Crystal  System  Functional  Remark  Result
gaseous C2HCl3⁺  doublet, cation of: trichloroethylene  ωB97X-D3(BJ)  -  minimum Hirshfeld atomic charge q(Cl) 0.23 e; Hirshfeld charge of the most positive chlorine atom 0.26 e; net charge on the CH group from Hirshfeld population analysis 0.19 e; Hirshfeld charge on the C atom not bonded to H 0.08 e; lowest spin population on an individual chlorine atom from Hirshfeld analysis 0.12; highest Cl Hirshfeld spin population 0.22
gas-phase ion-pair formation e⁻ + CuCp(C2H4) → CuCp⁻ + C2H4⁺ + e⁻  -  ωB97M-V//ωB97X-D3(BJ)  not checked against measurements; a structure keeps a stray imaginary mode  thermochemical reaction threshold ΔE(0 K) 11.13 eV
free-standing (100) slab of tetragonal (P42/nmc) HfO$_2$ with 8 cation layers  orientation given for a 3.6 × 3.6 × 5.2 Å bulk cell, excess oxygen bound as peroxide, 1 O per 37 Å² cell on each surface  LDA on r2SCAN+rVV10 geometries  not checked against measurements; it may have no barrier to the lower form; rough, as the bare film leaves this phase; only metastable  ΔE per O added as peroxide (from bare film + O$_2$, ΔE < 0 favourable) 0.357 eV
reaction of the OH⁻ anion with Hf(OH)$_3$–OHf(OH)$_3$ (model compound for HfO$_2$) that cleaves the Hf–O linkage in water  no further explicit waters, etchant at 1 mol/L, hydrolysis  ωB97M-V/C-PCM//B3LYP-D4  this method missed its lab check; the metal has fewer neighbors than in many solids, so may react far more easily than its film; the metal may hold too few waters; with so few waters the separated reactants lie too high, so the etchant seems too reactive; ωB97M-V's barriers on metals are below measured ones; forms with a further bridge, which can be much lower, were left out  overall free-energy barrier ΔG‡ (25 °C, largest climb from the reactants or any earlier minimum) 121.7 kJ/mol; per-bond log10 TST rate (rate in s⁻¹) for 1 M etchant at T = 25 °C -8.5
Si on C's site near the interface of SiO2 on the polar faces of 4H-SiC  0.4 Å into the 4H-SiC from interface 2, the C face, (000-1), of 4H-SiC against SiO2, at a site bonded to 4 Si  TASK  one site in one model; includes a wider rearrangement of the stack; the same calculation in HSE06 missed its lab check  spacing of the (q/q−1) and (q+1/q) charge transition levels, U_eff = ε(q/q−1) − ε(q+1/q), at q = +1 2.05 eV
reaction of the H$_2$F$_3$⁻ anion with Si(OH)$_3$–OSi(OH)$_3$ (model compound for SiO$_2$) that cleaves the Si–O linkage in water  plus 3 explicit H2O, etchant conc. 1 M, proceeding associatively  ωB97M-V/SMD//B3LYP-D4  this method missed its lab check  gas-phase electronic energy component of the Gibbs free energy of activation at 25 °C 35.8 kJ/mol; continuum solvation contribution to the Gibbs energy of activation at 25 °C -2.5 kJ/mol; ZPE contribution to ΔG‡ at 25 °C -1.2 kJ/mol; ΔH$_{therm}$ contribution to ΔG‡(25 °C) -2.6 kJ/mol; activation entropy term −TΔS‡ at 25 °C 6.3 kJ/mol
bond-breaking step that turns adsorbed AlHCl$_2$ into adsorbed AlHCl plus chlorine adatom on Al/Ir-terminated IrAl(110)  -  harmonic transition-state theory on r2SCAN+rVV10//rev-vdW-DF2  the same calculation in rev-vdW-DF2 missed its lab check on barriers; a bond is so stretched that an adsorbate may be little more than its pieces  decadic logarithm of the forward rate coefficient in s⁻¹ at 200 °C 9.6; decadic logarithm of the forward rate coefficient in s⁻¹ at 300 °C 10.1; decadic logarithm of the forward rate coefficient in s⁻¹ at 400 °C 10.5; log10 of the reverse rate coefficient in s⁻¹ per surface site at 300 °C, for unit coverages of the reacting species 11.4
OH-covered 4H-SiC (0001) face (one OH per topmost silicon atom)  surface C atom (bonded to O and 3 Si; 2.2 Å below the adsorbate-free surface's top heavy atom) beside reacted F2 (split into F (on Si) and HF (with H from the slab, with no bond to the surface)), surface concentration Γ = 1.02 nm⁻²  r2SCAN on r2SCAN+rVV10 geometries  an idealized termination; other products may be lower  atoms-in-molecules (AIM) charge on C in the ground state -1.55 e; QTAIM charge of C in the presence of the core hole, including the hole's charge -1.46 e